r²SCAN gives Rh2As in Fm-3m an electronic density of states near the Fermi level (within about 0.2 eV) of 0.342 states/eV per atom, a Fermi-surface average of v_F of 8.210 10⁵ m/s, a Hill shear modulus of 78.99 GPa, a VRH Young's modulus of 210.5 GPa, a C11 of 381.5 GPa and a C12 of 123.8 GPa. r2SCANh predicts that KCsLiVTe4 in I-4 has a computed minimum direct energy gap of 1.528 eV. GGA-PBEsol predicts that Ga5InP6 in R3 has a formation energy of -0.36 eV/atom. PET-OMat-S (machine-learned potential) predicts that AlRu2Sc3 in P4/mmm has a formation energy of -0.57 eV/atom.